hexagonal lanthanum sesquioxide, Al-for-La substitution (AlLa), -1 charge state, slightly distorted from C3v to Cs / RPBE at r2SCAN's lattice / average Al–O bond length over 4 bonds to the defect Al: 1.808 Å
wurtzite zinc monoxide (P6₃mc), Al–Na complex (AlZn–NaZn), q = 0, point group C1 / PBEsol at r2SCAN's lattice / average Al–O bond length over 4 bonds to the defect Al: 1.794 Å